amorphous indium gallium zinc oxide (In:Ga:Zn = 1:4:1 in atomic ratio) with interstitial hydrogen, number of atoms: 174, sample index: 6, Fermi level: CBM, reference: ½H₂ by r2SCAN (remark: a learned potential made the glass; not checked against measurements; includes a lasting rearrangement of the glass) -> E_form at the most stable site (OH beside 2 trapped e⁻, q = -1) -0.19 eV
amorphous indium gallium zinc oxide (In:Ga:Zn = 3:1:2 in atomic ratio) with interstitial hydrogen, number of atoms: 168, sample index: 4, Fermi level: CBM, reference: ½H₂ by HSE06 (remark: a learned potential made the glass; not checked against measurements; includes a lasting rearrangement of the glass) -> E_form at the most stable site (OH beside 2 trapped e⁻, q = -1) 0.09 eV
oxygen vacancy in 10:1:1 amorphous In-Ga-Zn oxide (In:Ga:Zn cation ratio), number of atoms: 177, sample index: 6, Fermi level: CBM, reference: ½O₂ by DD-PBE0 (remark: a learned potential made the glass; not checked against measurements; corrected for the glass's own relaxation) -> E_form (q = +2, most stable site) 1.62 eV, E_form (q = 0, most stable site) 2.08 eV
H_i in low-density a-InGaZnO₄ (ρ = 5.53 g/cm³), number of atoms: 168, sample index: 6, Fermi level: CBM, reference: ½H₂ by DD-PBE0 (remark: a learned potential made the glass; not checked against measurements; includes a lasting rearrangement of the glass) -> E_form at the most stable site (OH beside 2 trapped e⁻, q = -1) -0.63 eV
amorphous indium gallium zinc oxide (In:Ga:Zn = 2:1:1 in atomic ratio) with interstitial hydrogen, number of atoms: 171, sample index: 4, Fermi level: CBM, reference: ½H₂ by HSE06 (remark: a learned potential made the glass; not checked against measurements; includes a lasting rearrangement of the glass) -> E_form at the most stable site (OH beside 2 trapped e⁻, q = -1) 0.08 eV
H interstitial in an amorphous Ga-Zn mixed oxide (Ga:Zn = 2:1 by moles of metal), number of atoms: 168, sample index: 2, Fermi level: CBM, reference: ½H₂ by HISS (remark: a learned potential made the glass; not checked against measurements; includes a lasting rearrangement of the glass) -> E_form at the most stable site (OH beside 2 trapped e⁻, q = -1) -0.82 eV
interstitial H in amorphous In-Ga-Zn oxide (In:Ga:Zn = 5:1:3), 168-atom sample no. 2, Fermi level at the conduction band minimum, against ½H2 by DD-PBE0 (remark: a learned potential made the glass; not checked against measurements; includes a lasting rearrangement of the glass) -> E_form at the most stable site (OH beside 2 trapped e⁻, q = -1) -0.33 eV
oxygen vacancy (V_O) in amorphous indium gallium oxide with In:Ga = 1:5, sample-averaged, Fermi level at the conduction band minimum (n-type limit), ½O₂ reference by r2SCAN (remark: a learned potential made the glass; not checked against measurements) -> E_form (q = +2, most stable site) 2.60 eV, E_form (q = 0, most stable site) 2.91 eV
amorphous indium gallium zinc oxide (In:Ga:Zn = 1:3:2 in atomic ratio) with interstitial hydrogen, sample-averaged, Fermi level at the conduction band minimum (n-type limit), ½H₂ reference by HSE06 (relaxed in HSE06) (remark: a learned potential made the glass; not checked against measurements) -> E_form (q = +1, most stable site) -0.68 eV, formation energy of the charge -1 defect at its most stable site, with only hydrides counted in the -1 state 0.45 eV
oxygen vacancy in 1:1:4 amorphous In-Ga-Zn oxide (In:Ga:Zn cation ratio), number of atoms: 156, sample index: 5, Fermi level: CBM, reference: ½O₂ by HSE06 (relaxed in HSE06) (remark: a learned potential made the glass; not checked against measurements; corrected for the glass's own relaxation) -> E_form (q = +2, most stable site) 2.32 eV
amorphous indium gallium zinc oxide (In:Ga:Zn = 2:3:1 in atomic ratio) with interstitial hydrogen, number of atoms: 174, sample index: 1, Fermi level: CBM, reference: ½H₂ by DD-PBE0 (remark: a learned potential made the glass; not checked against measurements) -> E_form (q = +1, most stable site) -0.42 eV, formation energy of the charge -1 defect at its most stable site, with only hydrides counted in the -1 state 0.48 eV
interstitial H in amorphous Ga-Zn oxide (Ga:Zn = 1:1), 162-atom sample no. 7, Fermi level at the conduction band minimum, against ½H2 by DD-PBE0 (remark: a learned potential made the glass; not checked against measurements) -> E_form (q = +1, most stable site) 0.13 eV, formation energy of the charge -1 defect at its most stable site, with only hydrides counted in the -1 state -0.50 eV, E_form at the most stable site (OH beside 2 trapped e⁻, q = -1) -0.10 eV
H interstitial in an amorphous In-Zn mixed oxide (In:Zn = 1:2 by moles of metal), number of atoms: 156, sample index: 1, Fermi level: CBM, reference: ½H₂ by HSE06 (remark: a learned potential made the glass; not checked against measurements) -> E_form (q = +1, most stable site) -1.12 eV, formation energy of the charge -1 defect at its most stable site, with only hydrides counted in the -1 state 0.96 eV
oxygen vacancy (V_O) in amorphous indium zinc oxide with In:Zn = 1:5, number of atoms: 150, sample index: 6, Fermi level: CBM, reference: ½O₂ by HISS (remark: a learned potential made the glass; not checked against measurements; corrected for the glass's own relaxation) -> E_form (q = +2, most stable site) 2.88 eV, E_form (q = 0, most stable site) 2.76 eV
an O vacancy in amorphous In-Ga-Zn oxide (In:Ga:Zn = 3:1:1), 168-atom sample no. 3, Fermi level at the conduction band minimum, against ½O2 by r2SCAN (remark: a learned potential made the glass; not checked against measurements) -> E_form (q = +2, most stable site) 1.69 eV
H interstitial in an amorphous Ga-Zn mixed oxide (Ga:Zn = 1:5 by moles of metal), number of atoms: 150, sample index: 5, Fermi level: CBM, reference: ½H₂ by HSE06 (remark: a learned potential made the glass; not checked against measurements; includes a lasting rearrangement of the glass) -> E_form at the most stable site (OH beside 2 trapped e⁻, q = -1) 0.00 eV
H interstitial in an amorphous Ga-Zn mixed oxide (Ga:Zn = 5:1 by moles of metal), number of atoms: 174, sample index: 4, Fermi level: CBM, reference: ½H₂ by HISS (remark: a learned potential made the glass; not checked against measurements; includes a lasting rearrangement of the glass) -> E_form at the most stable site (OH beside 2 trapped e⁻, q = -1) 0.17 eV
amorphous indium gallium zinc oxide (In:Ga:Zn = 4:2:3 in atomic ratio) with interstitial hydrogen, sample-averaged, Fermi level at the conduction band minimum (n-type limit), ½H₂ reference by HSE06 (remark: a learned potential made the glass; not checked against measurements) -> E_form (q = +1, most stable site) -1.33 eV, formation energy of the charge -1 defect at its most stable site, with only hydrides counted in the -1 state 0.59 eV
amorphous indium gallium zinc oxide (In:Ga:Zn = 4:1:1 in atomic ratio) with interstitial hydrogen, number of atoms: 174, sample index: 5, Fermi level: CBM, reference: ½H₂ by HSE06 (relaxed in HSE06) (remark: a learned potential made the glass; not checked against measurements) -> formation energy of the charge -1 defect at its most stable site, with only hydrides counted in the -1 state 0.52 eV
oxygen vacancy (V_O) in amorphous indium zinc oxide with In:Zn = 1:1, number of atoms: 162, sample index: 5, Fermi level: CBM, reference: ½O₂ by DD-PBE0 (remark: a learned potential made the glass; not checked against measurements; corrected for the glass's own relaxation) -> E_form (q = +2, most stable site) 2.20 eV
oxygen vacancy (V_O) in amorphous indium zinc oxide with In:Zn = 1:3, number of atoms: 153, sample index: 3, Fermi level: CBM, reference: ½O₂ by HSE06 (remark: a learned potential made the glass; not checked against measurements) -> E_form (q = +2, most stable site) 1.64 eV, E_form (q = 0, most stable site) 2.57 eV
amorphous indium gallium zinc oxide (In:Ga:Zn = 3:2:1 in atomic ratio) with interstitial hydrogen, number of atoms: 174, sample index: 1, Fermi level: CBM, reference: ½H₂ by HISS (remark: a learned potential made the glass; not checked against measurements) -> E_form (q = +1, most stable site) -0.80 eV, formation energy of the charge -1 defect at its most stable site, with only hydrides counted in the -1 state 0.21 eV
H at an interstitial site in a-In₂O₃, number of atoms: 180, sample index: 2, Fermi level: CBM, reference: ½H₂ by DD-PBE0 (remark: a learned potential made the glass; not checked against measurements) -> E_form (q = +1, most stable site) -1.55 eV, formation energy of the charge -1 defect at its most stable site, with only hydrides counted in the -1 state 0.83 eV
oxygen vacancy (V_O) in amorphous indium zinc oxide with In:Zn = 2:1, sample-averaged, Fermi level at the conduction band minimum (n-type limit), ½O₂ reference by DD-PBE0 (remark: a learned potential made the glass; not checked against measurements) -> E_form (q = +2, most stable site) 1.80 eV, E_form (q = 0, most stable site) 2.31 eV